DFT results

Nb$_3$Ru$_2$Mo$_2$ [R-3m, #166]; r2SCAN meta-GGA; volume per atom 16 Å³ per atom